Simulation summary

Within HSE06 ΔSCF on r²SCAN+rVV10 geometries, a surface Zn atom (bonded to 3 O, and to N of the adsorbate; 1.2 Å below the adsorbate-free surface's top heavy atom) beside reacted Ti(NMe2)4 (split into C6H18N3Ti (on O and Zn) and C2H6N (on Ga)) on pristine surface of amorphous InGaZnO4 (coverage 0.86 per nm²) (remark: its lab check passed, but had no case like this; one small patch, and a learned potential made the glass; its calibration, in a metal, may not carry over; other products may be lower) is found to have a BE(Zn 2p3/2) relative to E_vac of the surface prior to adsorption (single-line experimental calibration) of 1027.61 eV.